First-principles data

HfSeH2 (space group R3m, no. 160), neutral hydrogen vacancy (site 1 of 2), 32-atom supercell | HSE06 (remark: doubtful) | net spin magnetic moment per cell: 0.500 μ_B | largest local magnetic moment (spin contribution): 0.081 μ_B